{"compound": "KYO₂", "space_group": "P6₃/mmc", "method": "MVS", "computed smallest direct gap [eV]": 5.148}
{"compound": "LiZn₂GaO₄", "space_group": "I-42m", "method": "GW (G₀W₀@HSE06)", "computed smallest direct gap [eV]": 4.395}
{"compound": "vacancy-ordered double perovskite rubidium hexabromoplatinate(IV)", "space_group": "Fm-3m", "method": "HSE", "computed smallest direct gap [eV]": 2.420}
{"compound": "AlBN2", "space_group": "R3m", "system": "+1.5% uniaxial strain along [0001]", "method": "r²SCAN", "computed smallest direct gap [eV]": 4.375}